DFT results

When the reaction MoOF3* + H2 → MoHOF2* + HF on NH2/NH-terminated a-Si3N4 (4.3 and 4.3 groups/nm², respectively) following N–H* + MoOF4(g) → N–MoOF3* + HF(g) (cell footprint 1.16 nm², gas pressure set to 10 Pa) is calculated with transition-state theory on HSE06-D3(BJ)//r2SCAN+rVV10 (remark: not checked against measurements; an unconfirmed saddle; its edge-sharing tetrahedra may be unusually reactive; one patch of a glass that a learned potential made; the slab has a lower form; with estimated vibrations), the Arrhenius activation energy of the reaction from the adsorbed state (250 °C) is 1.56 eV, the log10 of the rate constant of the reaction from the adsorbed state in s⁻¹ (250 °C) is -3.1, the log10 of the reverse rate constant in s⁻¹ (250 °C) is 5.7 and the log10 of the reaction probability per collision (250 °C) is -15.9. When the reaction [C4H9O3P]H* + MoOCl4 → [C4H9O3P]MoOCl3* + HCl at a full inhibitor layer of butylphosphonic acid (bound by BuPO3H2 + OH* → PC4H10O3* + H2O; 3.4 per nm²), less one molecule per cell, on a-SiO2 with an OH site density of 4.1 sites/nm² (cell footprint 1.45 nm², gas pressure set to 10 Pa) is calculated with transition-state theory on rev-vdW-DF2//r2SCAN+rVV10 (remark: not checked against measurements; from a constrained structure, not a true saddle; one patch of a glass that a learned potential made; the products lie above the transition state; the slab has a lower form; with estimated vibrations), the Arrhenius activation energy of the reaction from the adsorbed state (400 °C) is 1.25 eV, the log10 of the rate constant of the reaction from the adsorbed state in s⁻¹ (400 °C) is 3.8 and the log10 of the reaction probability per collision (400 °C) is -6.7. When the reaction RuCp2 → C10H9Ru* + H* (by C-H scission; RuCp2 = bis(cyclopentadienyl)ruthenium) at a full inhibitor layer of acetic acid (bound by AcOH → C2H3O2* + ½ H2; 7.6 per nm²), less one molecule per cell, on clean (0001) surface of ruthenium (cell footprint 1.57 nm², gas pressure set to 10 Pa) is calculated with transition-state theory on r2SCAN+rVV10 (remark: not checked against measurements; with estimated vibrations), the Arrhenius activation energy of the reaction from the adsorbed state (250 °C) is 2.49 eV, the log10 of the prefactor of the reaction from the adsorbed state in s⁻¹ (250 °C) is 12.1, the log10 of the rate constant of the reaction from the adsorbed state in s⁻¹ (250 °C) is -12.0, the log10 of the reverse rate constant in s⁻¹ (250 °C) is 11.2 and the log10 of the reaction probability per collision (250 °C) is -24.5. When the reaction O-H* + RuCp2 → O-Ru(C5H5)* + CpH (RuCp2 = bis(cyclopentadienyl)ruthenium) on amorphous Al2O3 with 7.2 OH per nm² (1.11 nm² cell, gas at 10 Pa) is calculated with transition-state theory on optB88-vdW//r2SCAN+rVV10 (remark: r2SCAN+rVV10 missed its lab check on sticking probabilities; one patch of a glass that a learned potential made; the slab has a lower form), the Arrhenius activation energy of the reaction from the adsorbed state (250 °C) is 1.94 eV, the log10 of the rate constant of the reaction from the adsorbed state in s⁻¹ (250 °C) is -6.9, the log10 of the reverse rate constant in s⁻¹ (250 °C) is 7.7 and the log10 of the reaction probability per collision (250 °C) is -14.5. When the reaction Ru(EtCp)2 → C14H17Ru* + H* (by C-H scission; Ru(EtCp)2 = bis(ethylcyclopentadienyl)ruthenium) at a full inhibitor layer of trimethoxy(propyl)silane (bound by Si(nPr)(OMe)3 → SiC5H13O2* + CH2O* + ½ H2; 2.0 per nm²), less one molecule per cell, on clean (110) surface of tungsten (cell footprint 1.48 nm², gas pressure set to 10 Pa) is calculated with transition-state theory on r2SCAN+rVV10 (remark: not checked against measurements; the reference layer relaxed to a lower form; with estimated vibrations), the Arrhenius activation energy of the reaction from the adsorbed state (250 °C) is 0.33 eV, the log10 of the prefactor of the reaction from the adsorbed state in s⁻¹ (250 °C) is 13.1, the log10 of the rate constant of the reaction from the adsorbed state in s⁻¹ (250 °C) is 10.0, the log10 of the reverse rate constant in s⁻¹ (250 °C) is 2.6 and the log10 of the reaction probability per collision (250 °C) is 0.0. When the reaction [C6H5S]* + HfCl4 → Cl* + [C6H5S]HfCl3 at a full inhibitor layer of benzenethiol (bound by PhSH + OH* → C6H5S* + H2O; 4.2 per nm²) on a-HfO2 with an OH site density of 6.7 sites/nm² (cell footprint 1.19 nm², gas pressure set to 10 Pa) is calculated with transition-state theory on r2SCAN+rVV10 (remark: not checked against measurements; one patch of a glass that a learned potential made; other bonds change too; with estimated vibrations), the Arrhenius activation energy of the reaction from the adsorbed state (250 °C) is 0.73 eV, the log10 of the prefactor of the reaction from the adsorbed state in s⁻¹ (250 °C) is 13.1, the log10 of the rate constant of the reaction from the adsorbed state in s⁻¹ (250 °C) is 6.0 and the log10 of the reaction probability per collision (250 °C) is -7.4.